Calculated properties

* HfZrMn3Ge4 in Fmm2: DFT (PBEsol) net moment 0.55 μB/atom